Calculated properties

r2SCAN shifted to the HSE06 gap gives tetragonal CsBaMg2F7 in P4/mmm, no. 123 an ordinary-ray index of refraction at a wavelength of 589 nm of 1.48 and a n (E ∥ c, λ = 589 nm) of 1.47. r2SCAN+rVV10 shifted to the HSE06 gap predicts that LiTc2Br8 in P1 has a n (λ = 589 nm, E at 31° to a) of 1.94, a RI at 589 nm (vibration direction 33° from b) of 2.56 and a refractive index at 589 nm at 33° to the c axis of 2.83. r2SCAN+rVV10 shifted to the HSE06 gap gives monoclinic BiCmI6 in C2, no. 5 a n(589 nm, E ⊥ ab) of 2.39, a refractive index along the a axis at 589 nm of 2.43 and an index of refraction for b-polarized light (589 nm) of 2.43. r2SCAN+U shifted to the HSE06 gap predicts that orthorhombic LiU2O6 in Pnn2, no. 34 has a refractive index along the a axis at 589 nm of 2.14, an index of refraction for b-polarized light (589 nm) of 2.22 and a n (E ∥ c, λ = 589 nm) of 2.20. r2SCAN+rVV10 shifted to the HSE06 gap predicts that KLiTl2Cl8 in I-4 has an ordinary-ray index of refraction at a wavelength of 589 nm of 1.96 and a n (E ∥ c, λ = 589 nm) of 1.89. r2SCAN+rVV10 shifted to the HSE06 gap predicts that monoclinic TlIn2NpCl6 in C2/m, no. 12 has an index of refraction for b-polarized light (589 nm) of 1.94, a refractive index at 589 nm at 17° to the c axis of 1.96 and a n (λ = 589 nm, E at 13° to a) of 1.99. r2SCAN+rVV10 shifted to the HSE06 gap predicts that monoclinic C7H3F3O2 in P2_1/c, no. 14 has a n (λ = 589 nm, E at 42° to a) of 1.61, an index of refraction for b-polarized light (589 nm) of 1.74 and a refractive index at 589 nm at 35° to the c axis of 2.01. r2SCAN+rVV10 shifted to the HSE06 gap predicts that triclinic C35H30BrFN4O4 in P1, no. 1 has a refractive index at 589 nm at 50° to the c axis of 1.69, a refractive index at 589 nm at 41° to the c axis of 1.75 and a RI at 589 nm (vibration direction 25° from b) of 1.95. r2SCAN+rVV10 shifted to the HSE06 gap gives KNpPuCl6 in P-31c an ordinary-ray index of refraction at a wavelength of 589 nm of 1.72 and a n (E ∥ c, λ = 589 nm) of 1.79. r2SCAN shifted to the HSE06 gap gives KSr2NbO5 in Immm a refractive index along the a axis at 589 nm of 1.95, an index of refraction for b-polarized light (589 nm) of 1.95 and a n (E ∥ c, λ = 589 nm) of 2.03. r2SCAN+rVV10 shifted to the HSE06 gap predicts that triclinic C6H4AgN5 in P-1, no. 2 has a RI at 589 nm (vibration direction 30° from b) of 1.61, a n (λ = 589 nm, E at 33° to a) of 2.02 and a refractive index at 589 nm at 49° to the c axis of 2.17. r2SCAN shifted to the HSE06 gap gives Ba2Pb(AsO4)2 in R-3m an ordinary-ray index of refraction at a wavelength of 589 nm of 1.93 and a n (E ∥ c, λ = 589 nm) of 1.96. r2SCAN shifted to the HSE06 gap with spin–orbit coupling predicts that rhombohedral CaBi2O3(TeO3) in R3, no. 146 has an ordinary-ray index of refraction at a wavelength of 589 nm of 2.50 and a n (E ∥ c, λ = 589 nm) of 2.32. r2SCAN+rVV10 shifted to the HSE06 gap gives C10H10N4O6 in Fdd2 a refractive index along the a axis at 589 nm of 1.98, an index of refraction for b-polarized light (589 nm) of 1.87 and a n (E ∥ c, λ = 589 nm) of 1.53. r2SCAN shifted to the HSE06 gap predicts that monoclinic BaHfSi2O7 in C2, no. 5 has a refractive index at 589 nm at 6° to the c axis of 1.76, an index of refraction for b-polarized light (589 nm) of 1.79 and a refractive index (589 nm, nearly ⊥ bc plane) of 1.80. r2SCAN+rVV10 shifted to the HSE06 gap predicts that monoclinic ScPu2Br6 in C2/m, no. 12 has an index of refraction for b-polarized light (589 nm) of 1.05, a refractive index at 589 nm at 46° to the c axis of 0.89 and a n (λ = 589 nm, E at 28° to a) of 2.12.